First-principles data

DFT-HSE06 run on CuScBaSe3 [#11] finished: formation energy from the elements = -1.72 eV per atom
DFT-PBEsol run on MgCaTe2O8 [#164] finished: formation energy from the elements = -1.58 eV per atom
PET-OMAD-S (machine-learned potential) run on PtLaMg2 [#63] finished: formation energy from the elements = -0.68 eV per atom
DFT-PBEsol run on MnFe6Ni7 [P4/mmm] finished: formation energy from the elements = -0.04 eV per atom
r²SCAN+D3(BJ) run on AlLu2LaO6 [#31] finished: formation energy from the elements = -3.50 eV per atom
DFT-HSE06 run on Ge2CSn3Si2 [#8] (remark: doubtful: it includes the strain energy of another functional's geometry) finished: formation energy from the elements = 0.31 eV per atom
optPBE-vdW run on Ni3Co2Fe3B4 [#8] (remark: doubtful: it includes the strain energy of another functional's geometry) finished: formation energy from the elements = -0.20 eV per atom
r²SCAN+D4 run on In2Se5 [#12] (remark: doubtful: it includes the strain energy of another functional's geometry) finished: formation energy from the elements = -0.43 eV per atom
DFT-HSE06 run on Mo3Zr2Ge4 [#14] (remark: doubtful: it includes the strain energy of another functional's geometry) finished: formation energy from the elements = -0.51 eV per atom
DFT-PBEsol run on BiNa2Cs [#164] finished: formation energy from the elements = -0.39 eV per atom
N12 run on ScGeSe [#129] (remark: doubtful: it includes the strain energy of another functional's geometry) finished: formation energy from the elements = -1.02 eV per atom
DFT (LDA) run on Bi2PdY [#129] (remark: doubtful: it includes the strain energy of another functional's geometry) finished: formation energy from the elements = -0.67 eV per atom
SCAN run on Al3Ra2BaSi3H3 [#146] (remark: doubtful: it includes the strain energy of another functional's geometry) finished: formation energy from the elements = -0.48 eV per atom
DFT-r2SCAN run on PtRu6Ta5 [#71] finished: formation energy from the elements = -0.43 eV per atom
DFT-PBEsol run on ZnPt6La2 [#164] finished: formation energy from the elements = -0.84 eV per atom
r²SCAN-L run on Pb4CdTe5 [C2/m] (remark: doubtful: it includes the strain energy of another functional's geometry) finished: formation energy from the elements = -0.48 eV per atom
optB88-vdW run on TaO2 (tantalum(IV) oxide) [#14] (remark: doubtful: it includes the strain energy of another functional's geometry) finished: formation energy from the elements = -2.97 eV per atom
WC run on Hg3S2Se [#156] (remark: doubtful: it includes the strain energy of another functional's geometry) finished: formation energy from the elements = -0.29 eV per atom
DFT (LDA) run on Al5CoRh4 [#123] (remark: doubtful: it includes the strain energy of another functional's geometry) finished: formation energy from the elements = -1.02 eV per atom
DFT-r2SCAN run on In3AgAu2Y2Ca [#44] finished: formation energy from the elements = -0.74 eV per atom
DFT-HSE06 run on TaW4Mo5 [P4/mmm] (remark: doubtful: it includes the strain energy of another functional's geometry) finished: formation energy from the elements = -0.07 eV per atom
DFT-PBEsol run on PtBaTe [#194] finished: formation energy from the elements = -1.13 eV per atom
DFT-PBEsol run on Cs2TlMnCl6 [Fm-3m] finished: formation energy from the elements = -1.48 eV per atom
r²SCAN+SOC run on Mg5HfAu6 [C2/m] (remark: doubtful: it includes the strain energy of another functional's geometry) finished: formation energy from the elements = -0.60 eV per atom